- Mn2SbPSe6, sheet: HSEsol calculated E_gap 0.00 eV
- cubic AlF₃ (aluminum fluoride) [Pm-3m], neutral fluorine vacancy, 32-atom cell: HSE06@PBE calculated widest gap in the density of states around E_F 6.213 eV, calculated occupied-unoccupied gap 2.243 eV, total spin moment per cell 1 μB, maximum local spin moment 0.096 μB; vs experiment: undoped AlF3 (R-3c): band gap = 11.0 eV (approximate value)
- tetragonal Sr₂HfTiO₆ (strontium hafnium titanium oxide) [P4/mmm]: DFT (PBEsol) lattice parameter a 5.654 angstrom, c-axis length 4.033 angstrom, crystal density 6.410 g/cm^3, average nearest-neighbor distance 2.141 angstrom, average distance between Sr and its 12 nearest neighbours 2.836 angstrom
- monoclinic Hf₃Zr₂N₅ (hafnium zirconium nitride) [C2/m], neutral interstitial nitrogen, 30-atom cell: DFT (LDA) electronic density of states near the Fermi level (within about 0.4 eV) 0.263 states/eV per atom
- monoclinic ZnTl₂ICl₃ [P2₁]: AM05 m_e* 0.88 m₀
- Li-Zn compound LiZn, (111)-oriented slab, about 14 Å thick: DFT (r2SCAN) electronic density of states near the Fermi level (within about 0.2 eV) 0.318 states/eV per atom
- hexagonal Cu₂InAlO₄ (copper indium aluminum oxide) [P-6m2]: DFT (PBEsol) ΔE_f -1.57 eV atom⁻¹
- CsCl-type HgLa [Pm-3m]: DFT (PBE) lattice parameter a 3.916 angstrom, crystal density 9.385 g/cm^3, average nearest-neighbor distance 3.392 angstrom, smallest interatomic separation 3.392 angstrom; vs experiment: a = 3.864 Å (CsCl type)
- GeIn2Te4 [R3m], Br substituting for Te (next to 3 Ge and 3 In), 25% Br: rev-vdW-DF2 electronic density of states near the Fermi level (within about 0.4 eV) 0.370 states/eV per atom
- In2S3 [R-3c], (0001) surface, 5.9 Å film: HSE06+D3(BJ) calculated lowest direct band-gap energy E_dir 2.377 eV; vs experiment: bulk In2S3 (β, tetragonal, spinel type, I41/amd): smallest direct gap = 2.03 eV
- trigonal Sc₂InN₃ (scandium indium nitride) [P-3m1], (10-10) facet, 8.4 Å film: DFT (r2SCAN) valence band maximum below the vacuum level 3.73 eV
- nickeline (NiAs), (10-10) facet, 15.6 Å film: DFT (r2SCAN) vacuum work function 5.03 eV